First-principles data

ensemble Monte Carlo (on r2SCAN's valleys corrected by HSE06) run on Be4Si3S10 (C222), bands: hse06, direction: fastest, kelvin: 300, field: 20, length: 50 finished: peak drift velocity vp of electrons = 1.14 10⁷ cm/s, electric field to reach 90% of the maximum electron drift velocity = 85 kV/cm, percentage fall in electron velocity from its maximum on doubling the field = 10 %, v_drift (electrons, F = 20 kV/cm) = 0.56 10⁷ cm/s, average electron energy at 20 kV/cm = 0.059 eV, electron ⟨v⟩ over the first 50 nm travelled at F = 20 kV/cm = 0.48 10⁷ cm/s
r2SCAN meta-GGA run on rhombohedral Al₂WN₄ (R3̄, No. 148) finished: calculated VBM–CBM gap = 3.06 eV
Boltzmann equation in the hybrid HSE06 run on tetragonal Ba₂FeWO₆ (I4/mmm, No. 139), temperature: 300 (remark: without scattering by spins, k-mesh untested) finished: mean phonon thermal conductivity at 300 K from Boltzmann transport with the HSE06 hybrid functional = 4.26 W/m·K, lattice thermal conductivity along the least conductive direction at 300 K (BTE, HSE06) = 3.99 W/m·K, ratio of maximum to minimum directional lattice thermal conductivity at 300 K from the Boltzmann transport equation with HSE06 = 1.21
HSE06 hybrid DFT run on monoclinic Cu₂HfTe₃ (C2/m, No. 12) finished: calculated VBM–CBM gap = 0.34 eV
r2SCAN+rVV10 run on monoclinic Te₃Se₃ (Cm, No. 8) finished: average volume per atom = 34.5 Å3/atom
r2SCAN meta-GGA run on cubic Ti₂Ni (Fd3̄m, No. 227), (311) face finished: surface energy γ = 2.21 J/m^2
r2SCAN meta-GGA run on VCrAlB2 (Cmcm) finished: maximum local magnetic moment = 1.43 μB, saturation magnetization = 0.00 T, spin polarization ratio at the Fermi energy (absolute value) = 0.00 %, energy advantage of parallel spin alignment over the best alternative arrangement = -27 meV per magnetic atom
r2SCAN+rVV10 run on Ba2AgP (Fm-3m) finished: crystal density = 5.64 g/cc, cohesive energy (E_coh) = 3.58 eV per atom